DFT results

Au₃Ag₂In [Pmmn, No. 59], neutral antisite In on the Ag sublattice (In_Ag), simulation box of 24 atoms; r2SCAN; density of states within about 0.4 eV of the Fermi level 0.282 states/eV per atom
NbVAl₂ [P4/mmm, No. 123]; PBEsol; density of states within about 0.4 eV of the Fermi level 0.678 states/eV per atom
Pt3Ni5GeSi3 [Pm]; TM; density of states within about 0.4 eV of the Fermi level 0.239 states/eV per atom
BaVO₃ [R3̄m, No. 166]; PBEsol; density of states within about 0.4 eV of the Fermi level 0.366 states/eV per atom
CaPdBi [Pnma, No. 62]; r2SCAN; density of states within about 0.4 eV of the Fermi level 0.442 states/eV per atom
Zr₂NiGe₂ [C2/m, No. 12], Cu-for-Ni substitution (Cu_Ni), 1 out of 6; r2SCAN; density of states within about 0.4 eV of the Fermi level 0.486 states/eV per atom
Ba₂PtInO₆ [Fm3̄m, No. 225], neutral B interstitial (Bᵢ), simulation box of 30 atoms; r2SCAN-L; density of states within about 0.4 eV of the Fermi level 0.073 states/eV per atom
MgNiSi [P4/nmm, No. 129], Al-for-Ni substitution (Al_Ni), 1 out of 8; WC; density of states within about 0.4 eV of the Fermi level 0.459 states/eV per atom
FeCo₂Ni₂ [I4mm, No. 107]; r2SCAN+rVV10; density of states within about 0.4 eV of the Fermi level 0.848 states/eV per atom; spin polarisation near the Fermi level -66.21 %; largest spin moment on one atom 2.917 μB
TiMo₃S₄Se₄ [P3m1, No. 156], neutral S vacancy (V_S) (site 1 of 4), simulation box of 36 atoms; r2SCAN+D3(BJ); density of states within about 0.4 eV of the Fermi level 0.207 states/eV per atom
ordered Sn₀.₅Ge₀.₅ [R3m, No. 160]; HSE06; density of states within about 0.4 eV of the Fermi level 0.042 states/eV per atom
La₂RhNi₈Al [Cmmm, No. 65], neutral La vacancy (V_La), simulation box of 36 atoms; r2SCAN; density of states within about 0.4 eV of the Fermi level 1.097 states/eV per atom
SnIr₂O₆ [C2/m, No. 12]; TASK; density of states within about 0.4 eV of the Fermi level 0.534 states/eV per atom
MgZr₂Mo [P4/mmm, No. 123], neutral Mg vacancy (V_Mg), simulation box of 32 atoms; r2SCAN+SOC; density of states within about 0.4 eV of the Fermi level 0.887 states/eV per atom
TiCoPtAl [I4̄m2, No. 119], Zr-for-Ti substitution (Zr_Ti), 1 out of 8; HSE06 (remark: doubtful: the average over energy may be far from the value at the Fermi level itself, and can even change the other way); density of states within about 0.4 eV of the Fermi level 0.127 states/eV per atom
Cs₂PbPdCl₆ [Fm3̄m, No. 225]; SG4; density of states within about 0.4 eV of the Fermi level 0.364 states/eV per atom